Simulation summary

Zn$_2$BaO$_3$ [Immm] by r²SCAN (remark: no self-trapped carrier was found) => electron self-trapping energy 0.00 eV
Bi$_2$Si$_3$O$_9$ [P6$_3$/m] by r²SCAN => electron self-trapping energy 0.46 eV, depth of the self-trapped electron's level 1.81 eV
AlGaO$_3$ [Pna2$_1$] by r²SCAN (remark: no self-trapped carrier was found) => electron self-trapping energy 0.00 eV
xenotime-type ScPO$_4$ by r²SCAN => electron self-trapping energy 0.70 eV, depth of the self-trapped electron's level 1.54 eV
BaTa2O6 [Pmma] by r²SCAN (remark: no self-trapped carrier was found) => electron self-trapping energy 0.00 eV
YV3O9 [C2221] by r²SCAN => electron self-trapping energy 0.59 eV, depth of the self-trapped electron's level 1.50 eV
Bi$_3$RbO$_4$I$_2$ [Amm2] by r²SCAN (remark: no self-trapped carrier was found) => electron self-trapping energy 0.00 eV, self-trapping energy of an electron on a metal or metalloid 0.00 eV
Ti$_3$GeO$_8$ [Cmmm] by r²SCAN => electron self-trapping energy 0.11 eV, depth of the self-trapped electron's level 0.78 eV, self-trapping energy of an electron on a metal or metalloid 0.11 eV